compound & case & functional & remark & shortest bond length between an Si atom of the adsorbate and an Ti atom of the surface [Å] \\
\hline
SiH2 adsorbate on a clean TiSi2(001) substrate (C54 phase) & adsorbed without dissociation, 0.64/nm² & optB88-vdW & the thin slab distorts; the surface is metastable, as it has a lower form & 2.69 \\